Simulation summary

Ag4Al7 intermetallic (space group C2/m) was studied in DFT (r2SCAN), where its density of states at the Fermi level equals 0.30 per eV per atom.